Crystal & Symmetry & System & Method & Remark & Result \\
\hline
Cl-covered Nb(110) (4.9 Cl atoms per nm² on the terrace) & - & etch step *NbOCl2 + *Cl → NbOCl3(g) (the Nb is an adatom, and takes Cl from the terrace), lateral cell area of 1.23 nm² & r²SCAN+rVV10 & not checked against measurements & desorption energy of the gaseous product 5.19 eV \\
a 4-layer stack of MoS2 in AbA BcB AbA BcB stacking & - & sites lettered from the bottom, anions in capitals, doped by two symmetric gates, carriers at 300 K, atoms held fixed, steps are vacuum above minus below, each extrapolated to the plane midway between the outermost atoms & rev-vdW-DF2 with spin-orbit coupling & the same calculation in r2SCAN+rVV10 missed its lab check & electrostatic potential step with 3×10¹³ holes per cm² -60.9 mV; electrostatic potential step with 1×10¹³ holes per cm² -68.3 mV; electrostatic potential step with 0.3×10¹³ holes per cm² -65.6 mV; electrostatic potential step with no carriers -62.9 mV; electrostatic potential step with 0.3×10¹³ electrons per cm² -63.3 mV; electrostatic potential step with 1×10¹³ electrons per cm² -58.1 mV \\
tetragonal (P42/nmc) ZrO2:Mg with Mg at a cation-site fraction of 6.25% and compensating V_O at an O-site fraction of 3.12% & - & epitaxially strained to the (111) plane of the polar phase at +2% biaxial strain, in its own lowest-energy orientation, single Zr30Mg2O62 SQS & PBEsol & the same calculation in r2SCAN+rVV10 missed its lab check; the tetragonal cell is distorted, and is tetragonal only on average & mean static permittivity (at fixed strain) 32.0; static permittivity normal to the film (at fixed strain, with its fourfold axis at about 55° to the film's normal) 26.5; lowest principal static permittivity (at fixed strain) 22.4; middle principal static permittivity (at fixed strain) 33.0; highest principal static permittivity (at fixed strain) 40.5 \\
α-cristobalite SiO2(101) with 2.4 OSiMe3 and 2.4 OH per nm² & - & reaction O-H* + HfCl4 → O-HfCl3* + HCl (first ligand exchange), 1.63 nm² slab cell & ωB97M-V//r²SCAN+rVV10 & r2SCAN+rVV10 missed its lab check on barriers & activation barrier (from the adsorbed state) 0.78 eV; transition-state energy (relative to the separated reactants) -0.35 eV; reverse barrier (from the adsorbed products) 0.36 eV; overall barrier (largest rise from any state to a later one, desorption included) 0.85 eV \\
amorphous InGaZnO4 (cooled at 270 K/ps) & - & Ga atom (neighbours O at 1.84, 1.86 and 1.87 Å; H at 1.59 Å; nearest metal Zn at 2.93 Å; 1.59 Å from the defect) at an O vacancy holding one H (charge -1; as H on metal; the missing O was bonded to 2 In, 1 Ga and 1 Zn; nearest metals Ga at 1.8 Å, Zn at 1.9 Å, In at 2.3 Å, In at 3.5 Å and In at 3.6 Å) & r2SCAN & such values missed their lab check; a learned potential made the glass; metals trap two of the electrons, and in HSE06 such forms are almost never as stable as charge +1; includes a lasting rearrangement of the glass & quadrupole coupling C_Q of ⁷¹Ga 18.3 MHz; field-gradient asymmetry η 0.87 \\
Mo(110) with no preadsorbed species & - & band of the Hf-Cl stretch of Cl bonded to Hf (one mode per cell) at the reacting site after the step HfCl4 → HfCl3* + Cl*, lateral cell size 1.1 nm² & r²SCAN+rVV10 & such values missed their lab check in r2SCAN+rVV10; the product may have lower forms & harmonic wavenumber 365 cm-1 \\
H adatom overlayer on Pt(111) & - & simulation cell of 1.29 nm² in the surface plane & optB88-vdW//rev-vdW-DF2 & - & mean formation energy per adsorbate (0.8 per nm², against H2(g)) -0.38 eV; mean formation energy per adsorbate (2.3 per nm², against H2(g)) -0.38 eV; mean formation energy per adsorbate (4.7 per nm², against H2(g)) -0.36 eV; mean formation energy per adsorbate (7.0 per nm², against H2(g)) -0.35 eV; mean formation energy per adsorbate (9.3 per nm², against H2(g)) -0.33 eV; mean formation energy per adsorbate (11.7 per nm², against H2(g)) -0.31 eV \\
pre-reactive complex for gas-phase ligand exchange between SiH3N(CH3)2 and AlI3 to form SiH2IN(CH3)2 and AlHI2 & - & S = 0 & ωB97X-D3(BJ) & - & Al-H distance (bond that the reaction forms) 3.19 Å; Al-H Mayer bond order (bond that the reaction forms) 0.00 \\
indium zinc oxide (amorphous, 5 In per 1 Zn) & - & Zn atom (bonded to 4 O; 2.59 Å from the defect) at interstitial H (charge -1; as H on metal; nearest metals In at 1.9 Å, In at 2.3 Å, Zn at 2.6 Å, Zn at 2.9 Å and In at 3.2 Å) & HSE06 on r²SCAN geometries & such values missed their lab check; a learned potential made the glass; usually not the lowest form at this charge & quadrupole coupling C_Q of ⁶⁷Zn 28.1 MHz \\
the reaction C2H2* → 2 CH* on Si-terminated Mo5Si3(110) & - & - & optB88-vdW//rev-vdW-DF2 & not checked against measurements & reaction energy (each species adsorbed separately) 0.14 eV \\
Ti-doped polar orthorhombic HfO2 (Pca2₁) with Ti on 6.25% of cation sites & - & (111)-oriented film at -3% epitaxial strain, biaxial, one Hf30Ti2O64 special quasirandom structure, uniform switching through the t-phase & r²SCAN+rVV10 & not checked against measurements & switching barrier 44.9 meV per formula unit; energy of the reversed state relative to the start, with the dopants left in place -3.5 meV per formula unit; spontaneous polarization (half the charge switched along c) 60.5 μC/cm²; spontaneous polarization (normal to the film) 36.5 μC/cm² \\
c-elemental silicon & - & B–Zn complex (B_Si–Zn_Si), total spin moment of 1 μB in the 0 charge state and 0 μB in the -1 charge state & HSE06 & the spin is unsure; the carrier changes its orbital on the way; from an extrapolated curve; such barriers missed their lab check, and real ones can be far lower & classical capture barrier from the configuration-coordinate curves (electron capture at charge 0) 0.84 eV; Marcus capture barrier (electron capture at charge 0) 1.17 eV; Marcus capture barrier (hole capture at charge -1) 0.02 eV \\
wurtzite GaN & P63mc & interstitial Al, charge +3, no free-carrier scattering, 1e20 defects/cm³, averaged over directions & HSE06 (partly with r²SCAN force constants) + T-matrix and Boltzmann transport & the same calculation in r2SCAN missed its lab check on dopants that give free carriers; the defect's scattering is probably a little low & lattice thermal conductivity at 300 K (with only the defect's force-constant change, as if it had no mass) 79.1 W/(m K) \\
H interstitial near the SiO2–Si(110) interface & - & 0.1 Å into Si, measured from interface 2, 2 Si bonds (q = +1), 1 Si bonds (q = -1) & HSE06 & one site in one model; a metastable level; this method missed its lab check; includes rebonding & vertical level above valence band of Si (charge -1 to 0) 0.20 eV; relaxation energy after the vertical transition (charge -1 to 0) 0.36 eV; mass-weighted displacement ΔQ between the charge states (0/-1) 3.5 amu^½ Å \\
clean AlN(11-20) & - & reaction GaH(g) → GaH* (adsorption of a growth species), 1.07 nm² cell & r²SCAN+rVV10 & its k-points omit Γ, so the gap may be too wide & highest occupied level of the slab (before adsorption, relative to vacuum) -6.07 eV; lowest unoccupied level of the slab (before adsorption, relative to vacuum) -2.03 eV; highest occupied level of the slab (with the molecule adsorbed, relative to vacuum) -5.54 eV; lowest unoccupied level of the slab (with the molecule adsorbed, relative to vacuum) -2.79 eV \\
SbI3 adsorbed on hydroxylated α-Al2O3(0001), with 15.3 bridging OH per nm² & - & coverage 0.73 per nm², intact & r²SCAN+rVV10 & - & net Bader charge on the adsorbate -0.05 e; vacuum level shift on adsorption 1.54 eV \\